Calculated properties

Calculations on a 5-atom W cluster on bare ZrN(100) (lowest heaped or upright form) with r²SCAN+rVV10 (remark: the program warned about an electronic state) yield a min. d(W–W), intracluster of 2.54 Å, a shortest distance to a surface N atom of 2.04 Å, a Q_Bader of the cluster of -0.24 e, a Σm_Hirshfeld over the cluster atoms (spin only) of 2.5 Bohr magnetons and an energy to detach the cluster from the support with its shape held frozen (positive if bound) of 13.02 eV.
With RPBE//rev-vdW-DF2, we obtain for the reaction cyclo[CH2CHCHCHCHCH]* → C6H6* + H* on N/Ti-terminated TiN(100) (remark: not checked against measurements) a reaction energy with each species adsorbed separately of -0.10 eV.
Calculations on the cyclo[CH(SiI₂)CHCHCHCH](a) → Cp(a) + SiI₂(a) step on a NiSi(111) slab with mixed Ni–Si termination with harmonic transition-state theory on RPBE//rev-vdW-DF2 (remark: the surface itself rearranges; a bond is so stretched that an adsorbate may be little more than its pieces) yield a lg(k_rev/s⁻¹) at 300 °C, site-normalised, unit coverages of 3.8.
Calculations on one impact of a neutral 50 eV Ar atom on uncovered Cu(111) substrate (incident along the normal, on a line that passes 0.71 Å from Cu at the top and 1.90 Å from Cu at the top, slab at 0 K) with r²SCAN+rVV10 on r²SCAN geometries (remark: not checked against measurements; one trajectory, not a mean) yield a net energy change of the relaxed slab plus any departed species at rest, relative to the pristine slab and the free projectile of 1.69 eV.